First-principles data

Compound	Theory	Remark	Result
AlInN2(010) (Pmc2_1) [wurtzite (10-10)]/MnF2(110) (P4_2/mnm) heterointerface	r2SCAN+rVV10 with HSE06 band edges	-	valence band offset of AlInN2 with respect to MnF2 0.58 eV; conduction band offset of AlInN2 with respect to MnF2 -1.72 eV
Mg2NF(001) (I4_1/amd)/Sr2ZnN2(001) (I4/mmm) heterointerface	r2SCAN+rVV10 with HSE06 band edges	-	valence band offset of Mg2NF with respect to Sr2ZnN2 -1.84 eV; conduction band offset of Mg2NF with respect to Sr2ZnN2 0.21 eV
I41/a SrMoO4(001) on I4/mmm Sr3Ti2O7(001)	r2SCAN+rVV10 with HSE06 band edges	-	valence band offset of SrMoO4 with respect to Sr3Ti2O7 -2.08 eV; conduction band offset of SrMoO4 with respect to Sr3Ti2O7 -0.35 eV
I-42d CuInS2(101) on I-42d ZnSiAs2(101), fit 2	r2SCAN+rVV10 with HSE06 band edges	this method missed its lab check	valence band offset of CuInS2 with respect to ZnSiAs2 -0.52 eV; conduction band offset of CuInS2 with respect to ZnSiAs2 -1.02 eV
BaSnO3(100) (Pm-3m)/Al2O3(100) (C2/m) heterointerface	r2SCAN+rVV10 with HSE06 band edges	-	valence band offset of BaSnO3 with respect to Al2O3 0.36 eV; conduction band offset of BaSnO3 with respect to Al2O3 -3.69 eV
InGaAs2(112) (P-4m2) [zincblende (110)]/AlInAs2(100) (P-4m2) [zincblende (110)] heterointerface, coincidence cell 3	r2SCAN+rVV10 with dielectric-dependent hybrid r2SCAN band edges	not checked against measurements	valence band offset of InGaAs2 with respect to AlInAs2 0.31 eV; conduction band offset of InGaAs2 with respect to AlInAs2 -0.69 eV
I4/mcm Ba3TiS5(001) on Cmcm Sr3Sn2O7(100)	r2SCAN+rVV10 with HSE06 band edges	-	valence band offset of Ba3TiS5 with respect to Sr3Sn2O7 2.49 eV; conduction band offset of Ba3TiS5 with respect to Sr3Sn2O7 0.56 eV
CdS(11-20) (P6_3mc)/LiZnN(100) (F-43m) heterointerface	r2SCAN+rVV10 with HSE06 band edges	-	valence band offset of CdS with respect to LiZnN -1.42 eV; conduction band offset of CdS with respect to LiZnN -1.13 eV